Simulation summary

r2SCAN meta-GGA predicts that Ga2Mo4Ti in #10 (spin polarisation off) has an E_f of -0.22 eV/atom.

r2SCAN meta-GGA gives GeO6RuSi in #4 a D_calc of 4.98 g/cm^3, an energy relative to competing phases of 69 meV/atom and an energy of cohesion of 5.49 eV/atom.

r2SCAN meta-GGA gives Sc2Fe3Sn in P-3m1 a D_calc of 6.25 g/cm^3, an energy relative to competing phases of 329 meV/atom, an energy of cohesion of 4.25 eV/atom and a DOS at the Fermi level of 0.82 per eV per atom.

r2SCAN meta-GGA gives Nb2O3V in #99 a D_calc of 6.66 g/cm^3, an energy relative to competing phases of 46 meV/atom, an energy of cohesion of 6.53 eV/atom and a DOS at the Fermi level of 0.44 per eV per atom.

r2SCAN+U gives BeCu3Fe8O16 in #5 a shear modulus G of 69 GPa and an elastic modulus (E) of 184 GPa.

HSE06 hybrid DFT gives LiMoAsS in R3m a computed band-gap energy of 1.43 eV.

HSE06 hybrid DFT gives Ac2O4Ra in #62 a Young's modulus calculated with HSE06 of 97 GPa, a shear modulus G of 37 GPa, an incompressibility of 79 GPa, a modulus of rigidity for the most compliant shear plane and direction of 31.0 GPa and a minimum lattice thermal conductivity of 0.6 W m-1 K-1.

r2SCAN meta-GGA gives BIr5PtScSn in #44 a net spin moment of 0.00 μB/atom.

r2SCAN+U gives FMnO4S in #2 a D_calc of 3.29 g/cm^3.

r2SCAN meta-GGA predicts that CuSe2Ti in #8 has a D_calc of 5.75 g/cm^3, an energy relative to competing phases of 85 meV/atom, an energy of cohesion of 4.30 eV/atom and a DOS at the Fermi level of 0.30 per eV per atom.

r2SCAN meta-GGA gives Ni5Zn in #189 a D_calc of 9.15 g/cm^3, an energy relative to competing phases of 52 meV/atom, an energy of cohesion of 4.16 eV/atom and a DOS at the Fermi level of 1.34 per eV per atom.

r2SCAN+rVV10 gives Bi2O5Ta in #71 a D_calc of 8.54 g/cm^3, an energy relative to competing phases of 308 meV/atom, an energy of cohesion of 5.30 eV/atom and a DOS at the Fermi level of 0.22 per eV per atom.